CH3OH on the (001) face of Al/Cu-terminated η2-CuAl in the b < c < a setting by optB88-vdW//rev-vdW-DF2 (remark: the same calculation in rev-vdW-DF2 missed its lab check on binding energies) → adsorption Gibbs free energy ΔG_ads(T, p) at T = 200 °C and p = 10 Pa, harmonic approximation 0.16 eV, adsorption Gibbs free energy ΔG_ads(T, p) at T = 300 °C and p = 10 Pa, harmonic approximation 0.40 eV, adsorption Gibbs free energy ΔG_ads(T, p) at T = 400 °C and p = 10 Pa, harmonic approximation 0.63 eV
SiH3F adsorbed on the (010) surface of NiSi with mixed Ni/Si termination (lattice parameters b < a < c) by rev-vdW-DF2 (remark: this method missed its lab check on binding energies) → adsorption Gibbs free energy ΔG_ads(T, p) at T = 200 °C and p = 10 Pa, harmonic approximation 0.31 eV, adsorption Gibbs free energy ΔG_ads(T, p) at T = 300 °C and p = 10 Pa, harmonic approximation 0.56 eV, adsorption Gibbs free energy ΔG_ads(T, p) at T = 400 °C and p = 10 Pa, harmonic approximation 0.81 eV
CO adsorbed on Al-terminated Ni2Al3(10-11) by rev-vdW-DF2 (remark: this method missed its lab check on binding energies) → adsorption Gibbs free energy ΔG_ads(T, p) at T = 200 °C and p = 10 Pa, harmonic approximation -0.18 eV, adsorption Gibbs free energy ΔG_ads(T, p) at T = 300 °C and p = 10 Pa, harmonic approximation 0.08 eV, adsorption Gibbs free energy ΔG_ads(T, p) at T = 400 °C and p = 10 Pa, harmonic approximation 0.33 eV
Al(CH3CH(CH2)CH3)2(Me-amd) adsorbed on Al/Ni-terminated NiAl(110), Me-amd: N,N'-dimethylacetamidinate by optB88-vdW//rev-vdW-DF2 (remark: the same calculation in rev-vdW-DF2 missed its lab check on binding energies) → adsorption Gibbs free energy ΔG_ads(T, p) at T = 200 °C and p = 10 Pa, harmonic approximation 0.01 eV, adsorption Gibbs free energy ΔG_ads(T, p) at T = 300 °C and p = 10 Pa, harmonic approximation 0.35 eV
CHCCCH on the (100) surface of rhodium by rev-vdW-DF2 (remark: this method missed its lab check on binding energies) → adsorption Gibbs free energy ΔG_ads(T, p) at T = 200 °C and p = 10 Pa, harmonic approximation -3.70 eV, adsorption Gibbs free energy ΔG_ads(T, p) at T = 300 °C and p = 10 Pa, harmonic approximation -3.41 eV, adsorption Gibbs free energy ΔG_ads(T, p) at T = 400 °C and p = 10 Pa, harmonic approximation -3.13 eV
CH3OH* on TiSi2(131) (C54 phase, Si/Ti termination, cell with a < b < c) by rev-vdW-DF2 (remark: this method missed its lab check on binding energies) → adsorption Gibbs free energy ΔG_ads(T, p) at T = 200 °C and p = 10 Pa, harmonic approximation -0.14 eV, adsorption Gibbs free energy ΔG_ads(T, p) at T = 300 °C and p = 10 Pa, harmonic approximation 0.10 eV, adsorption Gibbs free energy ΔG_ads(T, p) at T = 400 °C and p = 10 Pa, harmonic approximation 0.33 eV